crystal & symmetry & case & method & remark & result \\
\hline
hydroxylated low-cristobalite SiO$_{2}$(101) with 4.9 non-geminal silanols per nm² & - & etch step (*O)3SiH + H2O(g) → (*O)2SiH(OH) + *OH (H2O breaking the Si-O back bond), in-plane supercell area: 1.63 nm2 & r2SCAN+rVV10 & - & zero-point energy correction to the activation barrier, relative to the adsorbed state -0.09 eV; ΔZPE of the transition state relative to the separated reactants 0.00 eV; zero-point energy correction to the pre-reaction adsorption energy 0.09 eV; zero-point correction to ΔE$_{r}$, infinitely separated reactants to product 0.09 eV \\
unmodified tungsten (110) & - & ordered monolayer of the alkyne C20H38 (R-C≡CH → RCC* + ½ H2, R = octadecyl), coverage 4.72 molecules nm⁻², 1 per surface cell & rev-vdW-DF2 & this kind of calculation missed its lab check; such changes were mostly too negative & ΔΦ -1.14 eV \\
gas-phase dissociation Si(NMe2)4 → Si(NMe2)3 + NMe2 & - & - & r2SCAN-D4//ωB97X-D3(BJ) & not checked against measurements & BDE at 0 K 3.80 eV \\
amorphous indium gallium zinc oxide with an atomic ratio of In:Ga:Zn = 1:3:2 & - & O atom (neighbours Ga at 1.89 Å (which has 4 O), Zn at 1.97 Å (4 O), Ga at 2.01 Å (5 O), In at 2.23 Å (5 O); 3.13 Å from the defect) at an O vacancy (charge +2; the missing O was bonded to 2 In and 1 Zn; nearest metals In at 2.2 Å, In at 2.5 Å, Zn at 2.7 Å, Ga at 3.4 Å and Ga at 3.5 Å), broadening of 1 eV, energy axis shifted so the ZnO peak matches experiment & r2SCAN with a full core hole & not checked against measurements; a learned potential made the glass; includes a lasting rearrangement of the glass & O K-edge XANES peak height (absolute cross section, peak 1 of 2) 1.15 Mb; peak absorption cross section at the oxygen K edge (2nd peak out of 2) 0.68 Mb \\
gaseous SiF3 & - & name: silicon trifluoride & binary-encounter-Bethe (BEB) theory on Hartree-Fock orbitals with an ωB97M-V threshold & may be wrong, to judge by measurements & σ$_{max}$ (total electron-impact ionization) 5.03 Å² \\
Mo(110) (clean surface) & - & Si atom (in SiH; bonded to H, and to 3 Mo of the surface; one of 2 alike) of the adsorbed product of the step Si2H6 → SiH3* + SiH3*, adsorbed at an areal density of 0.89/nm² & r2SCAN on r2SCAN+rVV10 geometries & the product may have lower forms & ground-state partial charge on Si from Bader analysis 1.20 e; final-state Bader charge of Si, including the core-hole charge 0.20 e; adsorbate's uptake of Bader electrons in response to core ionisation (overstates the charge transfer) 1.65 \\
gas-phase reaction CrO3 → CrO2 + O & - & - & a collision-limit estimate on ωB97M(2)//PBE0-D3(BJ) & not checked against measurements; far from the other functionals & upper bound on log10(k∞/s⁻¹) at 200 °C -40.8; upper bound on log10(k∞/s⁻¹) at 300 °C -30.6; upper bound on log10(k∞/s⁻¹) at 400 °C -23.4 \\
melt-quenched amorphous InGaZnO$_{4}$ (quench rate 270 K/ps) & - & O atom (bonded to 1 In, 1 Ga and 1 Zn; 2.86 Å from the defect) at an O vacancy (charge 0; the missing O was bonded to 2 In, 1 Ga and 1 Zn; nearest metals Ga at 1.6 Å, In at 1.9 Å, Zn at 2.0 Å, In at 2.3 Å and In at 3.6 Å) & LAK on r2SCAN geometries & such values missed their lab check; a learned potential made the glass & ¹⁷O quadrupole coupling constant (C_Q) 2.49 MHz \\
isolated system of one neutral calcium atom and one neutral bromine atom & - & lowest state found, E(AB) − E(A) − E(B) & scalar-relativistic r2SCAN & not checked against measurements & interatomic potential at 0.6 Å 719.2 eV; interatomic potential at 0.7 Å 445.5 eV; interatomic potential at 0.8 Å 290.5 eV; interatomic potential at 0.9 Å 192.5 eV; interatomic potential at 1 Å 127.0 eV; interatomic potential at 1.1 Å 84.62 eV \\
first transition state in the aqueous oxidation of the Si-Ge bond of Si(GeH3)(OH)2-GeH3 (a cluster model of SiGe) by H2O2 with F⁻ & - & 3 further explicit waters, etchant at 1 mol/L, its parts already together, multistep oxidation; at this point: Si-F forms & B3LYP-D4/C-PCM & - & length of the Si–Ge bond to the leaving group 2.390 Å; magnitude of the imaginary wavenumber 64 cm⁻¹; d(Si–F) of the forming bond 2.234 Å; ∠(forming bond, bond to LG) 78 degrees \\
free-standing (110)-cut slab of CaF₂-type CeO$_{2}$ (Fm-3m) containing 8 cation planes & - & 2 O removed per 42 Å² of each surface, with 2 F added in place of each & r2SCAN+rVV10 & not checked against measurements; the k-mesh can miss a band edge & electron affinity from the bulk CBM, averaged over both surfaces 7.26 eV \\
the gas-phase dissociative ionization e⁻ + GeH3(OH) → GeH2(OH)⁺ + H + 2 e⁻ & - & - & B2GP-PLYP-D3(BJ)//ωB97X-D3(BJ) & not checked against measurements & 0 K thermochemical limit for the reaction 10.92 eV \\
elementary step CH$_{3}$NC(CH$_{3}$)NCH* + * → CH$_{3}$NC(CH$_{3}$)NC* + H* on Ru(0001) & - & - & optB88-vdW//rev-vdW-DF2 & not checked against measurements & Δ$_{r}$E for separately adsorbed species -0.08 eV \\
the gas-phase dissociation Hf(MeCp)2 → Hf(MeCp) + MeCp & - & - & B2GP-PLYP-D3(BJ)//ωB97X-D3(BJ) & not checked against measurements; a ground state's spin is unsure; spin-contaminated & BDE at 0 K 4.73 eV \\
4H-silicon carbide & P6$_{3}$mc & C$_\text{i}$ center, 4H polytype, charge -1, Cs symmetry, local vibrational mode: the highest of 4, mainly a stretch of C-C & r2SCAN meta-GGA & - & fractional contribution to the mode kinetic energy from one C neighbor 1.43 Å from the defect's C 0.55; fraction of the mode's kinetic energy localized on the defect's C atom 0.43; vibration angle of the defect's C atom with respect to the c-axis 42 degrees \\
acid dissociation [Sn(NH$_{3}$)(H$_{2}$O)$_{5}$]²⁺ ⇌ [Sn(NH$_{3}$)(OH)(H$_{2}$O)$_{2}$]⁺ + 2 H$_{2}$O + H⁺ in water & - & - & ωB97M-V/SMD//B3LYP-D4 with 12 explicit outer waters & this method missed its lab check; the method's mean absolute error on like measurements is 1.6 log units & acidity constant pK_a at 25 °C 0.8; Δ$_{r}$G° at 25 °C 4.5 kJ mol⁻¹ \\
OAc-loss channel giving rearranged [Ge(OAc)]⁻ in gas-phase DEA to Ge(OAc)$_{2}$ & - & - & PBE0-D3(BJ)//ωB97X-D3(BJ) & not checked against measurements & 0 K thermochemical limit for the reaction 3.18 eV \\
gas-phase reaction SiH(CH3)3 → Si(CH3)2 + CH4 & - & - & rev-vdW-DF2//PBE0-D3(BJ) & not checked against measurements & heat of reaction, ΔH, at 298 K 210.0 kJ mol⁻¹ \\
BN & F-43m & interstitial As, charge +3, no free-carrier scattering & HSE06 (partly with r2SCAN force constants) + T-matrix and Boltzmann transport & the same calculation in r2SCAN missed its lab check on dopants that give free carriers; the defect's scattering is probably a little low; rough, as it's largely extrapolated to long waves & phonon heat conductivity for 1 × 10²¹ defects per cubic centimeter at 300 K 71.7 W/(m K) \\
reaction TiCp(NH)* → Ti(NH)* + (Cp)* on N/Ti-terminated TiN(100) & - & - & harmonic transition-state theory on r2SCAN+rVV10//rev-vdW-DF2 & the same calculation in rev-vdW-DF2 missed its lab check on barriers; may include the slab's own magnetism & log10 of the forward rate constant in s⁻¹ at 200 °C -8.2; log10 of the forward rate constant in s⁻¹ at 300 °C -4.4; log10 of the forward rate constant in s⁻¹ at 400 °C -1.7; base-10 logarithm of the per-site reverse rate constant in s⁻¹ at 300 °C and unit coverages 12.6 \\
pristine Si(001)(2×1) & - & band of the twist of SiH2 bonded to two Si (mixed with the wag of SiH2 bonded to two Si; one mode per cell) at the reacting site after the step Si2H6(g) → Si2H5* + H* (at the two atoms of one dimer (bare Si and bare Si)), slab model with a cell area of 2.4 nm² & r2SCAN+rVV10 & not checked against measurements; this method's intensities are noisy on Si and Ge, and weak ones by twofold or more; the product may have lower forms & IR intensity per cell with the field normal to the surface 0.2 km/mol \\
clean Si(001)-2×1, strained by −3.0% in its plane & - & neutral Sn atom on Si's site, 2.22 nm² cell & r2SCAN+rVV10 & this method missed its lab check & ΔE$_{seg}$ (L9 → L6), <0 favourable -0.03 eV \\
a-In$_{2}$O$_{3}$ & - & O atom (bonded to 4 In; 3.01 Å from the defect) at an O vacancy holding one H (charge -1; as H on metal; the missing O was bonded to 3 In; nearest metals In at 2.1 Å, In at 2.4 Å, In at 2.5 Å, In at 3.2 Å and In at 3.6 Å) & LAK on r2SCAN geometries & such values missed their lab check; a learned potential made the glass; it may ionize in a larger cell; metals trap two of the electrons, and in HSE06 such forms are almost never as stable as charge +1; includes a lasting rearrangement of the glass & ¹⁷O quadrupole coupling constant (C_Q) -3.00 MHz \\
gaseous Ti(NH2)2(NMe2)2 & - & name: diamidobis(dimethylamido)titanium & ωB97X-D3(BJ) & - & E$_{ZPE}$ 5.829 eV \\
gaseous Cr(PF3)3 & - & name: tris(trifluorophosphine)chromium & ωB97M-V//ωB97X-D3(BJ) & not checked against measurements; a ground state's spin is unsure & IP_vert 7.02 eV; adiabatic ionisation potential (AIP) 5.81 eV; vertical electron affinity (VEA) 1.34 eV; adiabatic electron affinity E$_{ea}$ 1.73 eV; vertical detachment energy of the anion 2.11 eV \\
gas-phase reaction Zn(NH2)2 → Zn(NH2) + NH2 & - & - & a collision-limit estimate on PBE0-D3(BJ) & not checked against measurements & upper bound on log10(k∞/s⁻¹) at 200 °C -19.9; upper bound on log10(k∞/s⁻¹) at 300 °C -13.3; upper bound on log10(k∞/s⁻¹) at 400 °C -8.7 \\
bare Co(0001) & - & reaction C6H17N2Si* + H2 → SiMe2(NMe2)2 + H* at a full inhibitor layer of bis(dimethylamino)dimethylsilane (bound by SiMe2(NMe2)2 → SiC6H17N2* + ½ H2; 0.7 per nm²), 1.47 nm² cell, gas at 10 Pa & transition-state theory on r2SCAN+rVV10 & this method missed its lab check on layers' densities and losses; a higher saddle may lie on the way & decadic logarithm of the reverse reaction rate constant, k in s⁻¹, at 250 °C 4.2; log10 of the probability of reaction per gas-surface collision at 250 °C -3.0 \\
bare α-Al2O3(0001) & - & C atom (in C3H9OSi; bonded to 3 H and Si; one of 2 alike) of reacted SiMe3(OMe) (split into C3H9OSi (on Al and O) and CH3 (on Al)), coverage 0.73 per nm² & r2SCAN ΔSCF on r2SCAN+rVV10 geometries & its lab check passed, but had no case like this; other products may be lower & binding energy E$_{b}$ of the carbon 1s level with respect to the vacuum level of the surface without adsorbates (calibrated to one measured line) 289.41 eV \\
gaseous PHCl & - & name: chlorohydridophosphorus & ωB97X-D3(BJ) & - & E$_{ZPE}$ 0.240 eV \\
freestanding (10$\bar{1}$0)-oriented film of wurtzite AlN (P63mc, 6 cation layers thick) & - & double-sided adsorption, 1 NH$_{3}$ per side per (2×1) cell of 31 Å² & PBEsol on r2SCAN+rVV10 geometries & not checked against measurements; sensitive to the arrangement of H & absolute vacuum-level difference between the two surfaces 0.00 eV \\
α-PbO$_{2}$-type TiO$_{2}$ with 2 Zr substituted for Ti per 8 formula units & - & one quasi-random cell, stress-free, space group Pc & HSE06 on r2SCAN+rVV10 geometries & not checked against measurements; the α-PbO2-type cell's phonons weren't tested & computed band gap E$_{g}$ 4.50 eV \\
adlayer of CoCp on Al/Co-terminated CoAl(110) & - & periodic surface cell of 1.6 square nanometres & optB88-vdW//rev-vdW-DF2 & not checked against measurements; a forced packing, past saturation; the program warned about an electronic state & E$_{f}$ per adsorbate at 5.0 nm⁻² (average, referenced to Co(s), CH$_{4}$(g) and H$_{2}$(g)) 5.91 eV \\